First-principles data

[ωB97M-V//ωB97X-D3(BJ)] SiH3⁺ formation from gas-phase SiH3I (e⁻ + SiH3I → SiH3⁺ + I + 2e⁻) (remark: not checked against measurements): minimum energy thermochemically required for the reaction at 0 K = 11.08 eV
[PBE0-D3(BJ)//ωB97X-D3(BJ)] gas-phase ion-pair formation e⁻ + Al(C5Me5) → Al⁺ + C5Me5⁻ + e⁻ (remark: not checked against measurements): minimum energy thermochemically required for the reaction at 0 K = 8.62 eV
[PBE0-D3(BJ)//ωB97X-D3(BJ)] gas-phase DEA reaction CF3CF2CHF2 + e⁻ → CF3CF2CHF + F⁻, parent molecule: 1,1,1,2,2,3,3-heptafluoropropane (remark: not checked against measurements): minimum energy thermochemically required for the reaction at 0 K = 1.60 eV
[B2GP-PLYP-D3(BJ)//ωB97X-D3(BJ)] gas-phase dissociative electron attachment e⁻ + AsH2(OiPr) → AsH2 + OiPr⁻ (remark: not checked against measurements): minimum energy thermochemically required for the reaction at 0 K = 1.12 eV